Calculated properties

Compound; Symmetry; System; Functional; Remark; Result
α-cristobalite SiO2(101) with 4.9 single silanols per nm²; -; "Sb atom (in C2H6OSSb; bonded to O and S, and to O of the surface) of the adsorbed product of the step O-Sb(OEt)2* + H2S → O-Sb(OEt)(SH)* + EtOH (earlier: Sb(OEt)3 binds at O-H and loses OEt as EtOH), coverage 0.61 per nm²"; r2SCAN on r2SCAN+rVV10 geometries; the product may have lower forms; Sb Bader charge (ground state) 1.73 e
TiC; #225; vacancy-assisted Sb migration, substitutional on the Ti site, paired with V_Ti; r2SCAN meta-GGA; -; "Bader charge of Sb in the lowest-energy configuration 0.84 e; μ(Sb) in the lowest-energy state 0 μB; ground-state relaxation volume 5.1 Å^3; minimum Sb-C distance in the ground state 2.26 Å"